{"compound": "low-density non-crystalline InGaZnO4 (mass density 4.75 g/cm³)", "system": "O atom (bonded to 2 In and 1 Ga; 1.91 Å from the defect) at interstitial H (charge -1; as a hydroxyl; nearest metals Zn at 2.4 Å, In at 2.6 Å, In at 2.6 Å, In at 2.9 Å and Zn at 3.2 Å)", "method": "DFT (r2SCAN)", "remark": "such values missed their lab check; a learned potential made the glass; it may ionize in a larger cell; metals trap two of the electrons, and in HSE06 such forms are almost never as stable as charge +1", "oxygen-17 quadrupolar coupling C_Q [MHz]": 4.45, "asymmetry parameter η of the electric field gradient tensor": 0.30}
{"compound": "amorphous SiO2 with 4.1 OH per nm²", "system": "O atom (in a molecule with no bond to the surface; bonded to H and C; donating an H bond to O) of intact adsorbed acetylacetone (enol), coverage 0.69 per nm²", "method": "PBEsol ΔSCF on r²SCAN+rVV10 geometries", "remark": "its lab check passed, but had no case like this; one small patch, and a learned potential made the glass; the surface is metastable, as it has a lower form", "oxygen 1s ionisation energy referred to the adsorbate-free surface's vacuum level after calibration against a single measured line [eV]": 538.76, "O 1s chemical shift referenced to the substrate's own O 1s line [eV]": 0.60}
{"compound": "Ru(0001), with a full layer of H in fcc hollows", "system": "I atom (in I3Si; bonded to Si; one of 3 alike) of reacted SiI4 (split into I3Si (on Ru) and I (on Ru)), coverage 0.99 per nm²", "method": "PBEsol ΔSCF on r²SCAN+rVV10 geometries", "remark": "its lab check passed, but had no case like this; other products may be lower", "E_B(I 3d5/2) (E_F = 0, calibrated to one experimental line) [eV]": 619.26}
{"compound": "otherwise clean Si(001)-2×1", "system": "band of the symmetric Si-H stretch of SiH2 bonded to Ge and Si (one mode per cell) at the reacting site before the step SiH2* → SiH* + H* (bridging neighbouring atoms of two dimers in one row (Si and Ge)), 2.4 nm² cell", "method": "rev-vdW-DF2", "avg. bond length (stretching bonds) [Å]": 1.504}
{"compound": "slab model of the tetragonal HfO2 (101) surface (P42/nmc, free-standing, 5 cation layers)", "system": "indices referred to a 3.6 × 3.6 × 5.2 Å cell, in-plane lattice parameters optimized, as-cut areas used, clean surfaces", "method": "r²SCAN+rVV10", "remark": "not checked against measurements; the film left that phase as it relaxed, and what it became depends on the search", "mean bond length in cation plane 1 from each surface, averaged over both sides [Å]": 2.128, "mean bond length in cation plane 2 from each surface, averaged over both sides [Å]": 2.116, "mean bond length in cation plane 3 from each surface, averaged over both sides [Å]": 2.116}